{"compound": "reaction C2H4* + O* → CH2CH* + OH* on the Ru(10-15) surface", "method": "rev-vdW-DF2", "remark": "not checked against measurements", "ΔE of reaction with adsorbates at infinite separation [eV]": 0.32}
{"compound": "pristine Mo(110)", "system": "reaction Ru(dmbd)(CO)3 → Ru(dmbd)(CO)2* + CO* (Ru(dmbd)(CO)3 = tricarbonyl(2,3-dimethylbutadiene)ruthenium), 1.12 nm² supercell", "method": "rev-vdW-DF2//r²SCAN+rVV10", "remark": "not checked against measurements", "E(adsorbed products) − E(separated reactants), with the surface annealed [eV]": -5.06}